Simulation summary

At the HISS level, Sn on Ga's site near the interface of amorphous Al2O3 on β-Ga2O3(-201) (site 7.0 Å deep in the β-Ga$_2$O$_3$ layer from interface 1) (remark: one site in one model; shallow levels aren't counted) shows a stable charge across the gap of β-Ga2O3 of 1 e.
According to PBEsol ΔSCF on r2SCAN+rVV10 geometries, a C atom (in C13H17HfO; bonded to H, 2 C and Hf; one of 8 alike) of reacted Hf(MeCp)2Me(OMe) (split into C13H17HfO (on O) and CH3 (on Cu)) on bare (111) face of Cu$_2$O (adsorbate coverage of 0.81 per nm²) (remark: not checked against measurements; another termination may be more stable; the surface is metastable, as it has a lower form; includes a rearrangement of the slab; other products may be lower) has a core-level C 1s binding-energy shift (relative to C bonded to H, 2 C and Hf in gaseous Hf(MeCp)2Me(OMe), a mean over 8 such atoms) of -0.06 eV.